Simulation summary

Crystal & Space group & Functional & Formation enthalpy [eV/atom] \\
\hline
SnGe$_6$Pb & #160 & GAM & 0.16 \\
MgLaYAl & F-43m & RPA@r2SCAN & -0.32 \\